ωB97M-V//ωB97X-D3(BJ) run on gas-phase dissociative ionization e⁻ + Se(NMe2)2 → Se(NMe2) + NMe2⁺ (rearranged) + 2 e⁻ (remark: not checked against measurements) finished: thermochemical threshold energy at 0 K = 7.54 eV